crystal & space group & system & theory & remark & result \\
\hline
Ru$_3$CoCu$_6$Al$_2$ & No. 8 & [010] axis strained uniaxially by +4.5% & PBEsol & - & volume 12 Å³ per atom \\
Ta$_3$Nb$_2$Rh & No. 123 & - & r²SCAN & - & formation energy -0.2 eV per atom \\
Fe$_3$CoMnNi & No. 99 & (001)-plane biaxial strain: -0.8% & PBEsol & - & lattice constant a 2.781 Å; lattice constant c 8.515 Å; density 8.575 g/cm³; mean distance to the nearest neighbour 2.414 Å; shortest distance from Mn to its first shell of neighbours 2.390 Å; longest distance from Mn to its first shell of neighbours 2.430 Å \\
C$_2$H$_8$IN & No. 12 & - & r²SCAN+D3(BJ) & - & hole mass (harmonic mean over directions) 1.697 m_e \\
FePd8Cu2 & C2/m & -1% biaxial strain in the (001) plane & HSE06 & - & density of states within about 0.4 eV of the Fermi level 0.387 states/eV per atom; spin polarisation near the Fermi level -46.76 %; largest spin moment on one atom 3.862 μB \\
Pb$_3$HgSSe$_3$ & No. 6 & - & LDA & - & calculated smallest direct gap 1.021 eV \\
TlInMnSnI$_6$ & No. 146 & - & PET-OMat-S (machine-learned potential) & without LO-TO splitting & highest zone-center phonon frequency 116 cm⁻¹ \\
ZnNi$_5$ & No. 65 & [100] axis strained uniaxially by +3% & PBEsol+DMFT & - & largest lasting moment of a d shell in the paramagnet 0.248 μB; largest instantaneous moment of a d shell 1.014 μB; mass enhancement of the quasiparticles 2.085 \\
NiTlSe & No. 12 & - & PET-OMat-S (machine-learned potential) & without LO-TO splitting & highest zone-center phonon frequency 282 cm⁻¹ \\
La3B2C2O2 & C2/m & - & MACE-MPA-0 (machine-learned potential) & - & lowest optical phonon at the zone centre (negative if imaginary) 37.18 cm⁻¹ \\
RuNi6Ag3 & P3m1 & - & MACE-MPA-0 (machine-learned potential) & - & bulk modulus 150 GPa \\
CuHgF$_5$ & No. 12 & - & PBEsol & - & density of states within about 0.2 eV of the Fermi level 0.254 states/eV per atom; spin polarisation near the Fermi level 27.73 %; largest spin moment on one atom 0.605 μB \\